Calculated properties

Task: estimate the r²SCAN result for the (101) surface plane of Sc2RuZn2 (space group No. 139) (12.6 Å thick layer).
Answer: surface formation energy 1.88 J/m2

Task: estimate the r²SCAN result for the (010) surface plane of Nb3WMo6 (space group No. 11) (6.7 Å thick layer).
Answer: surface formation energy 3.04 J/m2

Q: What does HSE06 give for the (100) surface plane of IrBiSb (space group No. 14) (6.1 Å thick layer) (remark: doubtful: it includes the strain energy of another functional's geometry)?
A: The surface formation energy is 0.92 J/m2.

Q: What does PBEsol give for the (010) surface plane of PbGe2F6 (space group No. 12) (6.9 Å thick layer) (remark: doubtful: the cells may differ in a second way, such as a distortion that only some of them made, so their differences needn't come from the stated change)?
A: The surface formation energy is 0.00 J/m2.

Task: estimate the HISS result for the (100) surface plane of NiAgCu2 (space group No. 139) (9.3 Å thick layer) (remark: doubtful: it includes the strain energy of another functional's geometry).
Answer: surface formation energy 1.34 J/m2

Q: What does BLYP give for the (100) surface plane of Mg3Rh2Zn4 (space group No. 12) (8.3 Å thick layer) (remark: doubtful: it includes the strain energy of another functional's geometry)?
A: The surface formation energy is 1.13 J/m2.

Task: estimate the PET-OMat-S (machine-learned potential) result for the (001) surface plane of orthorhombic CsO4I (7.2 Å thick layer).
Answer: surface formation energy 0.08 J/m2

Q: What does SevenNet-0 (machine-learned potential) give for the (11-20) surface plane of Pd2NiAu (space group No. 166) (4.1 Å thick layer)?
A: The surface formation energy is 1.47 J/m2.